Relaxed structures from a DFT study of cleavage through a sheet of Re on Ta sites in the (10-10) plane of TaN (P-6m2); WC-type structure, 2.95 Re per nm² or 1 per 4 primitive cells of the plane, neutral cell, cut between atomic planes 1.70 Å apart, with N outermost on one side and Ta on the other

They can include metastable forms, forms that only their symmetry keeps from distorting, and reference structures, such as a clean host or a free molecule. Many lattices were held, and may come from another functional. Learned potentials proposed many of the starting structures, and made any amorphous part.

A slab (20 N, 1 Re and 19 Ta atoms, net moment 0.5 μB), relaxed in r2SCAN with the first 8 atoms held:
40
Lattice="0 -5.8717 0 5.7692 -2.9358 0 0 0 23.5" pbc="T T F"
Ta 0.001 -4.405 11.335
Ta 2.885 -4.405 11.335
Ta 0.001 -1.469 11.335
Ta 2.885 -1.469 11.335
N 1.443 -5.873 12.183
N 4.328 -5.873 12.183
N 1.443 -2.937 12.183
N 4.328 -2.937 12.183
N 0.017 -5.87 5.96
N 2.87 -5.87 5.96
N 0.017 -2.939 5.96
N 2.87 -2.939 5.96
Ta 4.292 -7.34 6.409
Ta 1.443 -4.405 6.396
Ta 4.363 -4.405 6.409
Re 1.443 -1.469 6.521
Ta 2.886 -5.876 8.764
Ta 0 -2.933 8.764
Ta 2.886 -2.933 8.764
Ta 0 -0.004 8.764
N 1.443 -4.405 9.65
N 4.324 -7.34 9.653
N 4.331 -4.405 9.653
N 1.443 -1.469 9.651
Ta 2.886 -5.872 13.893
Ta 0.001 -2.937 13.893
Ta 2.886 -2.937 13.893
Ta 0.001 -0.001 13.893
N 4.328 -7.34 14.727
N 1.443 -4.405 14.726
N 4.327 -4.405 14.727
N 1.443 -1.469 14.725
Ta 0 -4.405 16.489
Ta 2.886 -4.405 16.489
Ta 0 -1.469 16.488
Ta 2.886 -1.469 16.488
N 1.443 -5.873 17.087
N 4.328 -5.873 17.087
N 1.443 -2.937 17.087
N 4.328 -2.937 17.087

A periodic cell of the crystal with a sheet of the guest (20 N, 1 Re and 19 Ta atoms), relaxed in r2SCAN with its height free:
40
Lattice="0 -5.8717 0 5.7692 -2.9358 0 0 -1.4679 12.6882" pbc="T T T"
Ta 2.885 -7.34 0.844
Ta 0 -4.399 0.827
Ta 2.885 -4.404 0.844
Ta 0 -1.473 0.828
N 1.438 -5.872 1.678
N 4.337 -5.872 1.682
N 1.432 -2.936 1.682
N 4.332 -2.936 1.678
Ta 0 -5.872 3.38
Ta 2.886 -5.872 3.383
Ta 0 -2.935 3.386
Ta 2.884 -2.936 3.383
N 4.328 -7.34 4.232
N 1.441 -4.404 4.232
N 4.329 -4.403 4.232
N 1.44 -1.467 4.232
Ta 2.884 -7.34 5.926
Ta 0 -4.404 5.925
Ta 2.885 -4.404 5.926
Ta 0 -1.468 5.93
N 4.333 -8.805 6.782
N 1.437 -5.869 6.782
N 4.333 -5.874 6.782
N 1.437 -2.938 6.782
Ta 0 -5.879 8.472
Ta 2.884 -5.871 8.464
Ta 0 -2.928 8.471
Ta 2.885 -2.936 8.464
N 1.426 -7.34 9.303
N 4.328 -7.34 9.318
N 1.441 -4.404 9.318
N 4.343 -4.404 9.303
Ta 2.881 -7.34 10.988
Ta 0 -4.404 11.004
Ta 2.888 -4.404 10.988
Re 0 -1.468 10.996
N 4.334 -8.8 11.83
N 1.435 -5.864 11.83
N 4.335 -5.879 11.829
N 1.434 -2.943 11.829
